Computed values

Ba3Pd6In5 intermetallic [Immm, #71] | r²SCAN | 400–700 nm absorption cross section per volume of a sphere in water in the small-particle limit 24 μm²/μm³ | 700–1350 nm absorption cross section per volume of a sphere in water in the small-particle limit 6.2 μm²/μm³
MgAu3Zn2 intermetallic [P4/mmm, #123] | r²SCAN | product of resistivity and electron mean free path along the least favourable axis 12.5 ×10⁻¹⁶ Ω m²
MnSO4 [F-43m] | HSE06 | calculated VBM–CBM gap 5.97 eV
rubidium radium oxide (RbRa4O5) [C2/m, #12] | HSE06 | calculated VBM–CBM gap 0.00 eV
Ti4IrZn3 intermetallic [P4/mmm, #123] | r²SCAN | d(log moment)/d(log volume) 6.27 | inverse volume compressibility 144 GPa
Hf2Pd9In intermetallic [P4/mmm, #123] | r²SCAN | D(E_F) 0.20 per eV per atom
CsBaPdO3 [C2/m] | r²SCAN | d_NN(Pd–O) 1.94 Å | d_NN(Ba–O) 2.61 Å | d_NN(Cs–O) 3.06 Å
C16H22F4I2N2 [P-1, #2] | r²SCAN+rVV10 shifted to the HSE06 gap | direct absorption onset at α = 1 μm⁻¹ 4.84 eV | calculated optical absorption onset relative to E_g 0.12 eV | direct absorption onset at α = 10 μm⁻¹ 4.90 eV | coefficient of direct absorption for 589 nm light 0.00 per μm | maximum theoretical PV efficiency for a 0.5-micrometer-thick absorber (direct absorption only) 0.0 %